DFT results

crystal, space group, theory, remark, result
In5Sn4Bi, #123, r2SCAN, "metallic, and in good metals electrons carry most of the heat", Pugh's ratio B/G 7.16; longitudinal wave speed cL 2.69 km/s; speed of sound (transverse waves) 0.92 km/s; average sound velocity 1.05 km/s; Debye temperature TD 104 K; theoretical minimum κL 0.28 W/m·K
BNH3F3, Pbca, r2SCAN+rVV10, -, DOS effective mass md* of the conduction band 0.61 m0; CB effective density of states at 300 K 1.2e+19 cm^-3; energy separation between the two lowest conduction bands 1.49 eV; hole effective mass 9.3 m0; effective hole mass for density of states calculations 9.4 m0; effective density of states in the valence band at 300 K 7.3e+20 cm^-3